WC run on rhombohedral ordered Cd0.6Hg0.4Te in R3m, gallium atom occupying a cadmium lattice site (GaCd) (site 3 of 3), 16.7% Ga substitution finished: computed highest occupied to lowest unoccupied eigenvalue gap = 0.000 eV
DFT (PBEsol) run on PbSe in I4/mmm, Au substituting for Pb, under +1% of biaxial strain in the (001) plane, 6.25% Au finished: computed highest occupied to lowest unoccupied eigenvalue gap = 0.000 eV
DFT-LDA run on monoclinic ordered GeS0.5Se0.5 in Pm, arsenic atom occupying a selenium lattice site (AsSe) (site 2 of 3), 25% As substitution (remark: doubtful: it relaxed to a cell whose proportions differ from the given one's by over 8%) finished: computed highest occupied to lowest unoccupied eigenvalue gap = 0.000 eV
DFT-LDA run on trigonal ordered SbTe0.5Se0.5 in P3m1, chlorine atom occupying a selenium lattice site (ClSe) (site 1 of 3), 1 of 12 replaced finished: computed highest occupied to lowest unoccupied eigenvalue gap = 0.000 eV
RPBE run on FeSi-type ruthenium monosilicide, aluminum atom occupying a ruthenium lattice site (AlRu), 25% Al substitution finished: computed highest occupied to lowest unoccupied eigenvalue gap = 0.000 eV
DFT (PBEsol) run on monoclinic ReLi2Na3O6 in C2, lead atom occupying a sodium lattice site (PbNa) (site 3 of 3), 1 of 9 replaced finished: computed highest occupied to lowest unoccupied eigenvalue gap = 0.000 eV
PBE0 run on trigonal titanium orthosilicate in P321, nitrogen atom occupying an oxygen lattice site (NO) (next to 1 Si and 1 Ti), 4.17% N substitution finished: computed highest occupied to lowest unoccupied eigenvalue gap = 2.638 eV, net spin magnetic moment per cell = 1 μB, max. atomic spin moment m_s = 0.587 μB
DFT (PBEsol) run on rhombohedral ordered Sn0.25Si0.75 in R3m, aluminum atom occupying a silicon lattice site (AlSi) (next to 4 Si), 1 of 21 replaced finished: computed highest occupied to lowest unoccupied eigenvalue gap = 0.000 eV
r2SCAN meta-GGA run on tetragonal PbLi4Se2I2 in P4/mmm, neutral lead antisite on the iodine site (PbI) (4-fold site), periodic cell with 36 atoms finished: computed highest occupied to lowest unoccupied eigenvalue gap = 0.000 eV
AM05 run on Ge5Si9 in R3m, Sb substituting for Si (site 6 of 9), 11.1% Sb finished: computed highest occupied to lowest unoccupied eigenvalue gap = 0.000 eV
r²SCAN0 run on W3S4Se2 in Cm, neutral W-on-Se antisite (site 2 of 2), 27-atom cell finished: computed highest occupied to lowest unoccupied eigenvalue gap = 2.080 eV, net spin magnetic moment per cell = 2 μB, max. atomic spin moment m_s = 2.030 μB
HSEsol run on Mo2S3Te in P3m1, neutral S vacancy (site 2 of 3), 24-atom cell finished: computed highest occupied to lowest unoccupied eigenvalue gap = 0.000 eV